According to transition-state theory on rev-vdW-DF2//r2SCAN+rVV10 (no better than guessing on published processes), the initial uptake of (cyclopentadienyl)tris(dimethylamido)hafnium after the inhibitor diethyl sulfide (100 Pa; a full layer wherever it stays) on clean Cu(111) surface versus an a-HfO₂ surface with 6.7 OH groups per nm² (gas-phase precursor at a pressure of 10 Pa) (remark: this method missed its lab check on sticking probabilities; first steps on ideal surfaces, not a film's selectivity; one patch of a glass that a learned potential made; this approach missed its lab check on selectivity; uptake on Cu(111) is rough) has a log10 of the uptake rate on Cu(111) over that on HfO2 (150 °C) of -1.6, a log10 of the uptake rate on Cu(111) over that on HfO2 (250 °C) of -2.5 and a log10 of the uptake rate on Cu(111) over that on HfO2 (350 °C) of -2.8.